{"formula": "BaSrZn2F8", "sg": "I-4", "xc": "HSE06", "electronic permittivity": 2.16, "refractive index": 1.47, "birefringence": 0.002, "reflectance below the gap": 0.036, "electronic polarisability [Å³ per formula unit]": 12.3}
{"formula": "MgZnSeS", "sg": "#156", "xc": "r2SCAN", "highest phonon frequency [cm-1]": 396, "highest longitudinal phonon frequency at gamma [cm-1]": 396, "mean phonon frequency [cm-1]": 199, "Debye temperature of the mean phonon frequency [K]": 381, "widest phonon gap [cm-1]": 26, "zero point energy [meV/atom]": 36.9}
{"formula": "vanadium bromide VBr3", "sg": "#2", "xc": "r2SCAN+U+rVV10", "mean phonon frequency (V) [cm-1]": 220, "mean phonon frequency (Br) [cm-1]": 120}
{"formula": "CuGaSeS", "sg": "#24", "xc": "r2SCAN", "vibrational free energy (50 K) [meV/atom]": 34, "vibrational free energy (100 K) [meV/atom]": 30, "vibrational free energy (200 K) [meV/atom]": 11, "vibrational free energy (298 K) [meV/atom]": -18, "vibrational free energy (600 K) [meV/atom]": -149, "vibrational free energy (1000 K) [meV/atom]": -382}
{"formula": "HoAuSn intermetallic", "sg": "#216", "xc": "r2SCAN", "mean on site force constant (Ho) [N/m]": 133, "mean on site force constant (Au) [N/m]": 116, "mean on site force constant (Sn) [N/m]": 117}
{"formula": "MgZrF6", "sg": "Fm-3m", "xc": "r2SCAN", "remark": "has imaginary modes", "static permittivity": 5.4}
{"formula": "cesium lutetium selenide CsLuSe2", "sg": "#166", "case": "at 300 kelvin", "xc": "r2SCAN+rVV10", "cubic forces at classical thermal displacements percent of harmonic": 21, "four phonon percent of heat carrying phonons scattering": 12, "tunnelling percent of conductivity": 2}
{"formula": "zirconium nickel antimonide Zr5NiSb3", "sg": "#193", "xc": "r2SCAN", "rms displacement along one axis at 298 K (Zr) [Å]": 0.071, "rms displacement along one axis at 298 K (Ni) [Å]": 0.089, "rms displacement along one axis at 298 K (Sb) [Å]": 0.070}
{"formula": "ZnAlON", "sg": "#26", "xc": "r2SCAN", "remark": "signs depend on the cell's orientation", "second-harmonic coefficient (d31) [pm/V]": -5.75, "second-harmonic coefficient (d32) [pm/V]": 0.67, "second-harmonic coefficient (d33) [pm/V]": -0.56}
{"formula": "Ca2NAt", "sg": "R-3m", "case": "at 300 K", "xc": "r2SCAN", "lattice thermal conductivity within one 100 nm grain (a) [W/(m K)]": 3.0, "lattice thermal conductivity within one 100 nm grain (b) [W/(m K)]": 3.0, "lattice thermal conductivity within one 100 nm grain (c) [W/(m K)]": 1.1}
{"formula": "strontium zirconium oxide Sr2Zr7O16", "sg": "#148", "xc": "r2SCAN", "percent change of axes for 1 percent of volume (a)": 0.35, "percent change of axes for 1 percent of volume (c)": 0.31}
{"formula": "PdCrO2 delafossite", "xc": "r2SCAN+U", "highest mode slope [cm-1/GPa]": 4.7, "highest mode Gruneisen parameter": 1.20, "least Gruneisen parameter of modes from 50 cm-1": 0.3, "bulk modulus [GPa]": 177}